DFT results

* HfO2 (Pca21), C on O's site, on the O site with 4 Hf neighbours at a mean 2.18 Å, net spin 0 μB at charge +4 and 1 μB at charge +3, in a metastable form at charge +4: r2SCAN + one-dimensional multiphonon theory with HSE06 coupling (remark: it has rearranged away from the named sites; the repulsion is overstated; depends on where the coupling is taken; such values missed their lab check badly, and real capture can be far faster) direct non-radiative multiphonon capture cross-section for holes at 300 K, defect initially in charge state +3 5.2e-19 cm²
* amorphous phase of In-Ga-Zn-O with 1:4:1 cation stoichiometry, O atom (of a hydroxyl; neighbours Ga at 1.94 Å (which has 5 O), In at 2.09 Å (5 O); H at 0.987 Å; 0.99 Å from the defect) at interstitial H (charge +1; as a hydroxyl; nearest metals Ga at 2.4 Å, Ga at 2.6 Å, In at 2.6 Å, Ga at 2.8 Å and Ga at 2.9 Å): LAK with a full core hole on r2SCAN geometries (remark: such values missed their lab check; a learned potential made the glass; includes a lasting rearrangement of the glass) O K-edge XANES onset shift (same atom, with defect minus without) 1.56 eV, E_centroid(with defect) − E_centroid(without defect) for the same atom's O K-edge absorption 1.44 eV
* SiO2/4H-SiC(11-20), Si vacancy (charge +1; spin moment 1 μB; 0.7 Å into the 4H-SiC from the interface; nearest its centre are C at 0.4 Å, O at 1.4 Å and C at 1.6 Å) in a stack: PBEsol on HSE06 geometries (remark: atoms' shifts narrowly missed their lab check; one small model of the interface; includes a wider rearrangement of the stack; atoms move off their sites) defect-induced Si 2p BE shift without final-state effects (one atom 3.1 Å from the defect center, lower signed value of the 2 site types there) 0.38 eV, defect-induced initial-state Si 2p binding-energy shift for one atom 3.1 Å from the defect center (higher-valued of 2 site types at that distance) 0.59 eV, initial-state Si 2p BE with the defect minus that without it, for one atom 3.2 Å from the defect center 1.41 eV, initial-state Si 2p BE with the defect minus that without it, for one atom 3.3 Å from the defect center 0.53 eV, initial-state C 1s BE with the defect minus that without it, for one atom 3.6 Å from the defect center 0.79 eV
* CH3OH(ads) → CH2OH(ads) + H(ads) on Mo(110) at a Cl precoverage of 5.3 nm⁻², supercell area of 1.12 nm²: harmonic transition-state theory on r2SCAN+rVV10//rev-vdW-DF2 (remark: the same calculation in rev-vdW-DF2 missed its lab check on clean surfaces' barriers; the barrier may be too high, as the path starts above the reactants' lowest state) 200 °C forward rate constant, log10(k/s⁻¹) 3.6, 300 °C forward rate constant, log10(k/s⁻¹) 5.2, 400 °C forward rate constant, log10(k/s⁻¹) 6.3
* Si(100)-(2×1), with one OH and one H on each dimer, and every OH on the same side of the row, band of the symmetric Si-O stretch of O bonded to two Si (mixed with the symmetric Si-C stretch of CH3 bonded to Si; one mode per cell) at the reacting site after the step O-H* + SiMe3(NMe2) → O-SiMe3* + HNMe2, 1.2 nm² cell: r2SCAN+rVV10 (remark: not checked against measurements; the product may have lower forms) infrared intensity per cell for polarization perpendicular to the surface 0.4 km/mol
* amorphous phase of In-Ga-Zn-O with 3:1:1 cation stoichiometry, O atom (of a hydroxyl; neighbours In at 2.27 Å (which has 5 O), In at 2.28 Å (5 O), In at 2.29 Å (6 O); H at 0.967 Å; 0.97 Å from the defect) at interstitial H (charge +1; as a hydroxyl; nearest metals In at 2.5 Å, Ga at 2.6 Å, In at 2.7 Å, In at 2.7 Å and In at 2.7 Å): HSE06 on r2SCAN geometries (remark: such values missed their lab check; a learned potential made the glass) ¹⁷O quadrupolar coupling constant C_Q -6.24 MHz, electric field gradient asymmetry parameter 0.48
* Rh(chd) adsorbed on Rh(100), chd: 1,3-cyclohexadiene: RPBE//rev-vdW-DF2 (remark: the same calculation in rev-vdW-DF2 missed its lab check) formation energy E_f with respect to solid rhodium and gaseous CH4 and H2 6.91 eV
* ZrCp(NMe2)3 adsorbed on GaN(0001), with NH2 on three in four of the top Ga atoms and NH3 on the rest, molecularly adsorbed at 0.95 per nm²: r2SCAN+rVV10 (remark: the slab has an unscreened polarization field) minimum nonbonded H(ads)···H(surf) distance 2.09 Å, largest change in Zr–C bond distance upon adsorption -0.053 Å, largest change in Zr–N bond distance upon adsorption 0.036 Å, largest change in C–H bond distance upon adsorption -0.012 Å
* Zn on Al's site near the interface of amorphous Al2O3 on amorphous In3GaZn2O8, 5.2 Å into the amorphous Al2O3 from interface 1, at a site bonded to 5 O: HISS (remark: one site in one model; the same calculation in HSE06 missed its lab check) (0/-1) charge transition level above the VBM of amorphous In3GaZn2O8 1.13 eV
* amorphous Al2O3 on amorphous InGa3Zn2O8, O atom (bonded to 2 Al at 1.73 to 1.75 Å with an angle of 98°; 1.6 Å from the defect's centre; 2.7 Å into the amorphous Al2O3 from the interface) at an O vacancy (charge +2; 1.2 Å into the amorphous Al2O3 from the interface) in a stack: HSE06 ΔSCF (remark: atoms' shifts narrowly missed their lab check; one small model of the interface; includes a wider rearrangement of the stack; atoms move off their sites) O 1s core-electron binding energy shift (ΔCEBE), zeroed at the interior average of the amorphous Al2O3 film without the defect -0.75 eV
* clean Cu(111), C atom (in C6H5CoO; bonded to O and Co, and to Cu of the surface) of the adsorbed product of the step CoCp(CO)2 → Co(C5H5)(CO)* + CO*, coverage 1.14 × 10¹⁴ cm⁻²: r2SCAN on r2SCAN+rVV10 geometries (remark: not fully relaxed in its magnetic state; the product may have lower forms) Bader atomic charge q(C) in the electronic ground state 0.78 e, net Bader charge of the core-ionized carbon atom, core-hole charge included 0.10 e, increase in the adsorbate's Bader electron population with the core hole (an overestimate of the charge transfer) 0.97
* α-cristobalite SiO2(101) with 4.9 single silanols per nm², surface O atom (bonded to Si, and to Ti of the adsorbate; 0.3 Å below the adsorbate-free surface's top heavy atom) beside the adsorbed product of the step O-Ti(C5H5)(NMe2)2* + O3 → O-Ti(NMe2)2(C5H5O3)* (earlier: TiCp(NMe2)3 binds at O-H and loses NMe2 as HNMe2), coverage 0.61 per nm²: HSE06 ΔSCF on r2SCAN+rVV10 geometries (remark: its lab check passed, but had no case like this; the product may have lower forms) O 1s core-level binding energy (CLBE, from the surface's pre-adsorption vacuum level, aligned to one measured peak) 536.73 eV, ΔBE(O 1s) vs. the substrate peak -1.23 eV